[DFT (PBE)] Hf3AsPS3 (P-6) (remark: doubtful: it includes the strain energy of another functional's geometry): mixing energy relative to Hf₃As₂S₃ and Hf₃P₂S₃ in the P6̄2m structure = -1.659 meV per atom
[DFT (PBEsol)] calcium carbodiimide (C2/m), neutral C monovacancy, biaxially strained by -0.5% in the (0001) plane, cell of 32 atoms (remark: doubtful): net spin magnetization integrated over the cell = 2 μ_B
[DFT (PBE)] Al₂Pd (Fm3̄m), (111) surface, 6.9 Å thick film: density of states N(E) averaged over approximately EF ± 0.2 eV = 0.464 states/eV per atom
[BLYP] Fe3Pt4Ni5 (P2/m), neutral Fe-on-Ni antisite (next to 4 Fe, 6 Ni and 2 Pt), 24-atom cell: density of states N(E) averaged over approximately EF ± 0.4 eV = 0.848 states/eV per atom, spin polarisation in the vicinity of the Fermi level = -49.19 %, net spin magnetization integrated over the cell = 29.87 μ_B, largest atomic spin magnetic moment = 3.080 μ_B
[hybrid DFT (HSE06)] vacancy-ordered double perovskite cesium hexachlorotellurate(IV): calculated minimum direct band gap = 3.696 eV
[PBE+D3(BJ)] AlInTe₃ (R3̄), (0001) surface, 6.5 Å thick film: calculated E_gap = 0.40 eV
[rVV10] GaNiS₂Br₂ (Pmm2), ultrathin sheet, 1-layer: spin polarisation in the vicinity of the Fermi level = 27.10 %
[DFT (PBE)] ordered Mg₀.₇₅Zn₀.₂₅O (P6̄m2), neutral Zn antisite on the Mg site (site 1 of 2), supercell size: 32 atoms: average outward displacement of the defect's nearest neighbors = 0.029 Å, max. displacement of host atoms = 0.049 Å